First-principles data

orthorhombic kappa-gallium oxide; DFT (r2SCAN); magnetic moment per atom 0.0 Bohr magnetons per atom
orthorhombic Sr3PuN4 (space group Fmm2); DFT (r2SCAN); magnetic moment per atom 0.2 Bohr magnetons per atom
Y4PdCd (space group F-43m); DFT (r2SCAN); magnetic moment per atom 0.0 Bohr magnetons per atom
tetragonal Tl2VF4 (space group I4/mmm); DFT (r2SCAN); magnetic moment per atom 0.0 Bohr magnetons per atom